DFT results

Compound, Case, Functional, Remark, BE(Cl 2p3/2) relative to the Fermi edge with single-line experimental calibration [eV]
"Ru(0001), with a quarter layer of O in hcp hollows (2×2)", "Cl atom (in ClMoO2; bonded to Mo, and to Ru of the surface) of the adsorbed product of the step MoO2Cl2 → MoO2Cl* + Cl*, coverage 0.99 per nm²", PBEsol ΔSCF on r2SCAN+rVV10 geometries, "its lab check passed, but had no case like this; the product may have lower forms", 198.90
"O-covered Mo(110) (0.50 ML, threefold sites, 2×1)", "Cl atom (bonded to 3 Mo of the surface) of reacted HCl (split into Cl (on Mo) and H (on Mo)), areal coverage of 0.89 per square nanometer", PBEsol ΔSCF on r2SCAN+rVV10 geometries, other products may be lower, 198.99